Calculated properties

pristine W(110), surface W atom (bonded to 10 W, and to S of the adsorbate; level with the adsorbate-free surface's top heavy atom) beside reacted MeSO3H (split into CH3O2S (on W) and OH (on W)), adsorbed at a surface density of 0.88 × 10¹⁴ per cm² by r2SCAN ΔSCF on r2SCAN+rVV10 geometries (remark: its lab check passed, but had no case like this; other products may be lower) => binding energy of the W 4f7/2 photoemission line (zero at the Fermi level, calibrated using one measured line) 30.89 eV, W 4f7/2 core-level shift with respect to the substrate line -0.50 eV, initial-state term of ΔE<sub>B</sub>(W 4f7/2) relative to the substrate line -0.39 eV, final-state contribution to the W 4f7/2 core-level shift relative to the substrate peak -0.11 eV